With r2SCAN+rVV10, we obtain for the reaction Ru(tmm)(CO)3 → Ru(tmm)(CO)2* + CO* (Ru(tmm)(CO)3 = tricarbonyl(trimethylenemethane)ruthenium) at a full inhibitor layer of 1-hexene (bound by BuCHCH2 → C6H11* + ½ H2; 4.4 per nm²), less one molecule per cell, on Ru(0001) (clean surface) (slab cell with a surface area of 1.57 nm²) (remark: other bonds change too; the inhibitors move aside, over an unknown barrier) a Bader charge of the reacting C atom at the transition state of 0.58 e.